First-principles data

ωB97M-V/C-PCM//B3LYP-D4 run on Si(OH)₃-H Si-H oxidation by H₂O₂ with NH₃, aqueous, multi-step oxidation pathway, 3 extra explicit waters, 1 mol L⁻¹ pre-associated etchant (remark: this method missed its lab check; the change with temperature is unreliable; probably too high, as this functional overestimates saddles with a long O-O bond) finished: decadic logarithm of the Eyring–Polanyi rate per bond in s⁻¹ at 80 °C with the pre-formed etchant complex at 1 mol dm⁻³ = -1.6
r²SCAN-D4/SMD//B3LYP-D4 run on oxidation of the Si–Si bond in the silicon cluster model SiHF₂-SiH₃ by ClO⁻ in aqueous solution, stepwise oxidative pathway, 1 M etchant, 3 added explicit waters (remark: this method missed its lab check; the change with temperature is unreliable; another path, with a much lower barrier, may be taken instead; a deeper minimum may come first, from which it would be higher; rough, as its top isn't a saddle; only the oxidant's O transfer was searched, and its Cl transfer may be much faster) finished: log10 k (Eyring, per bond, k in s⁻¹, 80 °C, 1 M etchant) = 6.5
r²SCAN-D4/SMD//B3LYP-D4 run on oxidation of the Si-C bond in Si(OH)F₂-CH₃ (a low-k organosilicate cluster model) by HO₂⁻ in aqueous solution, stepwise oxidative pathway, 1 M etchant, 3 added explicit waters (remark: this method missed its lab check; the change with temperature is unreliable) finished: log10 k (Eyring, per bond, k in s⁻¹, 80 °C, 1 M etchant) = 4.5
r²SCAN-D4/SMD//B3LYP-D4 run on Si–O bond-breaking reaction of the SiO₂ model cluster Si(OSiH₃)(OH)F-OSiH₃ with HF and HCl in water, reactants plus 3 explicit H2O, preformed etchant complex conc. 1 M, associative mechanism (remark: this method missed its lab check; the change with temperature is unreliable) finished: decadic logarithm of the Eyring–Polanyi rate per bond in s⁻¹ at 80 °C with the pre-formed etchant complex at 1 mol dm⁻³ = 4.1